DFT results

We ran HSE06@PBE on rhombohedral K₂ClBr in R3̄m and found that its calculated VBM–CBM gap is 5.78 eV.